Within HSE06, Cs4H4TeS3 (space group Cm) is found to have a d_avg (Cs site to first-shell neighbours) of 3.401 Å.

Cs2NaLiZn2O4 (space group Cm) was studied in r²SCAN, where its d_avg (Cs site to first-shell neighbours) equals 3.295 Å.